## Hg2BF4 (Cm)
r²SCAN+rVV10 results
N(EF) with SOC: 0.06 per eV per atom

## Ti2WGa (P4/mmm)
r2SCAN results
Ti–W nearest-neighbor distance: 2.72 Å
Ti–Ga nearest-neighbor distance: 2.77 Å